Simulation summary

When lithium antimonide [Fm3̄m] is calculated with HSE, the theoretical energy band gap is 1.19 eV. Measurements on Li3Sb (Fm-3m) find a band gap of 1.25 eV (β).
We ran r²SCAN on V₂CuSe₄ [Pm] and found that its theoretical energy band gap is 0.00 eV.